Computed values

crystal  space group  system  theory  remark  result
Pt2Pd2Sn  #12  -  r2SCAN  -  DOS within ~0.2 eV of EF 0.546 states/eV per atom
Pd3Au4Cu  #12  neutral Cu vacancy defect (VCu), relative to the pure elements, supercell of 32 atoms  MACE-MPA-0 (machine-learned potential)  -  E_form 0.96 eV
ScIrAu2  #123  Ti-on-Sc substitution (TiSc), on 1 of 8 sublattice sites  HSE06  -  DOS within ~0.4 eV of EF 0.180 states/eV per atom
Ti2Ru(010) surface  #63  slab thickness = 13.2 Å  HISS  -  vacuum work function 4.14 eV
BaNiSnGe2  #107  -  SevenNet-0 (machine-learned potential)  -  min. optical phonon freq. at Γ (imag. as negative) 64.95 1/cm
WMo4S4Se6  -  As substituting for S (site 4 of 4) in a sheet, 12.5% As  PBEsol  doubtful  net μ_spin per cell 0.301 Bohr magnetons; largest on-site spin moment 0.042 Bohr magnetons
In5Al2P5Sb2  #160  -  PET-OMAD-S (machine-learned potential)  -  bulk modulus B 60 GPa
TaGe(001) surface  #198  slab thickness = 12.7 Å  MS-B86bl  -  DOS within ~0.2 eV of EF 0.421 states/eV per atom
Ga8Te3Se5  -  As-on-Se substitution (AsSe) (site 1 of 5) in a sheet, x_As = 20%  r2SCAN  -  a-axis lattice constant 3.937 Å; b-axis length 13.53 Å; separation of the outermost nuclei along the surface normal 4.925 Å; average of the 3 shortest interatomic distances from the doping site 2.421 Å; relative change in area per atom 1.460 %
TaNbCrRu  P4mm  -  PBEsol  -  elastic tensor component C13 157.6 GPa; elastic tensor component C33 445.1 GPa; elastic tensor component C44 69.48 GPa; Poisson's ratio (Hill) 0.332; polycrystalline longitudinal sound velocity 5.638 km/s; shear sound speed (polycrystalline) 2.825 km/s
BaSr  #164  -  OFR2  doubtful: it includes the strain energy of another functional's geometry  heat of formation 0.03 eV per atom
Hf3S3Se2Te  P3m1  neutral S-on-Te antisite, 36-atom cell  r²SCAN+D3(BJ)  -  average outward movement of the atoms coordinating the defect site -0.058 Å; max. displacement of host atoms 0.058 Å
FeSbSe(100) surface  #14  slab thickness = 11.3 Å  HISS  -  calculated bandgap energy 1.30 eV
Pd4Ni2Ge2Si  Amm2  -  LDA  doubtful: it includes the strain energy of another functional's geometry  heat of formation -0.58 eV per atom
TiMnO4  P21/c  P substituting for O (next to 1 Mn and 2 Ti), 1 in 24  r²SCAN+rVV10  -  ΔE_sub 3.67 eV
Nb4SbSe8  #216  -  PET-MAD-S 1.6 (machine-learned potential)  without LO-TO splitting  maximum zone-center phonon frequency (no LO-TO splitting) 249 1/cm
CoCuAl5  R3m  -  PBEsol  -  magnetic moment per atom 0.08 μ_B/atom
Hf6Ir5Rh  #2  -  PBEsol  -  DOS within ~0.4 eV of EF 0.478 states/eV per atom
YCoAl5  #123  Zn-on-Al substitution (ZnAl) (12-fold site), on 1 of 20 sublattice sites  r2SCAN  doubtful: the k-mesh, or the interpolation on it, may be too coarse  DOS within ~0.4 eV of EF 0.275 states/eV per atom
CaMgLa2  P4/mmm  (110) surface, 8.5 Å film  r²SCAN+D3(BJ)-ATM  -  vacuum work function 2.87 eV
RbGaPH(11-20) surface  #156  slab thickness = 3.9 Å  MS1  -  VBM depth below vacuum 3.53 eV
Cs2KMoBr4Cl2  #139  -  HSE06  -  magnetic moment per atom 0.30 μ_B/atom
K2PtH4  P42/mnm  (100) surface, 5.6 Å film  LDA  -  electron affinity (EA) 1.90 eV
YRu2Zn2C  #123  neutral Y vacancy defect (VY), cell size N_atoms = 24  HSE06  -  DOS within ~0.4 eV of EF 0.341 states/eV per atom